Sc3YB2N6 (space group Cm) by PBEsol → mass density 3.154 g/cm^3, mean distance to the closest neighbouring atom 1.686 Å, lattice constant a 12.18 Å, b 3.635 Å, c 8.031 Å, ∠(a, c) of the conventional cell 102.6 deg
monoclinic K2SnCl6, +2.4% (010) biaxial strain, out-of-plane dimension fixed by PBEsol → average electron effective mass 0.83 mₑ
alpha-MnSO4, antiferromagnetic order between adjacent (001) planes by r²SCAN → mass density 3.485 g/cm^3, mean distance to the closest neighbouring atom 1.577 Å [experiment: MnSO4 (α, Cmcm): density 3.47 g/cm³ (X-ray density, from lattice constants)]
zinc-blende BeS (space group F-43m) by PET-MAD-S 1.6 (machine-learned potential) → cell volume per atom 14.4 A^3/atom
YGaAlN3 (space group P3m1) by PET-OMat-S (machine-learned potential) (remark: doubtful: the cell is unstable against strain in DFT) → c44 12.98 GPa
Li2TaNbO6 (space group R-3) by PBEsol → cell volume per atom 10.6 A^3/atom
TiIn (space group P-6m2) by LDA (remark: doubtful: it includes the strain energy of another functional's geometry) → E − E(CuPt-type) -7.36 meV/atom
BaFe2HfO6 (space group R32) by PBEsol (remark: doubtful) → cell volume per atom 11.1 A^3/atom
TlGaZr2O6 (space group Amm2) by PBEsol → hole effective mass (harmonic mean over directions) 0.980 mₑ
W2S3Te, sheet by HSE06 (remark: doubtful) → IP 5.22 eV
rutile FeF2 (space group P4_2/mnm), +2% equibiaxial strain in (001) by PBE+D2 → largest atomic spin magnetic moment 3.334 Bohr magnetons [experiment: unstrained FeF2 (P42/mnm): ordered moment 4 μB (for Fe, 23 K)]
cubic BaTiO3 (space group Pm-3m), +3% equibiaxial strain in (001) by GW (G₀W₀@PBE) → calculated VBM–CBM gap 2.77 eV [experiment: unstrained BaTiO3 (Pm-3m): band gap 3.41 eV (thermal gap from high-temperature equilibrium conductivity (above 600 C), conductivity minimum vs PO2)]
Sn3Si3C4Ge2 (space group P3m1), -1.5% uniaxial strain along [1-100] by rev-vdW-DF2 → mean transverse normal strain 0.279 %
AlN (space group P-6m2) by r²SCAN (remark: doubtful: it includes the strain energy of another functional's geometry) → energy difference ΔE with respect to the wurtzite phase 862.8 meV/atom
Pb2TiSnO6 (space group P4/mmm) by PBE → lattice constant a 5.706 Å, c 4.059 Å, mass density 8.506 g/cm^3, mean distance to the closest neighbouring atom 2.164 Å
Y2HfSiO7 (space group Cm), +1% axial strain in the [001] direction by PBE → average electron effective mass 0.49 mₑ
Zr2CuZnSi4 (space group P-4m2) by PET-OMAD-S (machine-learned potential) (remark: without LO-TO splitting) → top zone-centre optical mode 372 cm-1
Sr3CrNiO6 (space group R-3c) by PBE+U → lattice constant a 9.703 Å, c 10.90 Å
ZrO2 (space group P4_2/nmc) by r²SCAN → mass density 6.036 g/cm^3, lattice constant a 3.601 Å, c 5.228 Å, Zr-site bond length averaged over the 4 nearest neighbours 2.074 Å [experiment: density 6.1 g/cm³ (tetragonal), a = 5.11 Å (tetragonal, face-centred fluorite-type cell)]
rutile SnO2 by PBEsol → frequency of the lowest Γ-point optical mode (negative values denote imaginary frequencies) 103.9 cm-1
Pt2Ru3 (space group I4/mmm) by PBEsol → calculated VBM–CBM gap 0.00 eV
HfTa2C3 (space group I4/mmm) by PBEsol (remark: without LO-TO splitting) → top zone-centre optical mode 653 cm-1
h-BN (space group P6_3/mmc), +1% axial strain in the [0001] direction by HSE06 → calculated VBM–CBM gap 4.86 eV [experiment: unstrained BN (hexagonal, P63/mmc): band gap 5.95 eV (single crystal, direct, estimated from experiment)]
CoCuAl2 (space group P4/mmm) by MS2 → magnetization M 0.16 Bohr magnetons per atom